Simulation summary

We ran HSE06 hybrid DFT on BN (P-6m2) (remark: doubtful: it includes the strain energy of another functional's geometry) and found that its total energy with respect to the P63/mmc structure is -1.54 meV per atom.
We ran DFT (PBE) on NaS (Fm-3m) (remark: doubtful: it includes the strain energy of another functional's geometry) and found that its total energy with respect to the P63/mmc structure is 548.7 meV per atom.